Computed values

[Ru(CH2N5)(H2O)5]⁺ dissolved in water, octahedral, singlet, ligand bound by 1 ring N; ligand, in any protonation state: 5-aminotetrazolate / B3LYP-D4/C-PCM with no outer waters / O-H bond length of the most positive H: 0.972 Å / zero-point energy: 473.8 kJ/mol / coordination number of Ru: 6